transition-state theory on r2SCAN+rVV10 (no better than guessing on published processes) gives the initial uptake of tricarbonyl(trimethylenemethane)ruthenium after the inhibitor aniline (100 Pa; a full layer wherever it stays) on bare Ru(0001) versus amorphous SiO2 with 4.1 F per nm² (precursor at 10 Pa) (remark: this method missed its lab check on sticking probabilities; first steps on ideal surfaces, not a film's selectivity; one patch of a glass that a learned potential made; the slab has a lower form; this approach missed its lab check on selectivity; uptake on Ru(0001) may be too high; uptake on fluorinated SiO2 may be too low) a log10 of the uptake rate on Ru(0001) over that on fluorinated SiO2 (150 °C) of 21.4, a log10 of the uptake rate on Ru(0001) over that on fluorinated SiO2 (250 °C) of 18.0 and a log10 of the uptake rate on Ru(0001) over that on fluorinated SiO2 (350 °C) of 15.7.